{"formula": "Y2Te3", "sg": "P-3m1, no. 164", "xc": "r²SCAN+rVV10", "magnetic moment per atom [μ_B/atom]": 0.00}